DFT results

At the r²SCAN level, Zr2Pd4Au3 (C2/m) shows a unscreened plasma energy of free electrons of 3.46 eV, a least unscreened plasma energy over polarisations of 3.12 eV, a lowest plasmon of 11.76 eV, a sunlight absorbed by an opaque piece of 47 %, a daylight through a 10 nm film of 19 % and a width of hyperbolic range of 0.00 eV.

At the r²SCAN level, YAuZn2 (Cmcm) shows a unscreened plasma energy of free electrons of 4.80 eV, a least unscreened plasma energy over polarisations of 4.38 eV, a lowest plasmon of 11.69 eV, a plasmonic quality −ε1/ε2 at 633 nm of 0.31, a sunlight absorbed by an opaque piece of 38 % and a daylight through a 10 nm film of 31 %.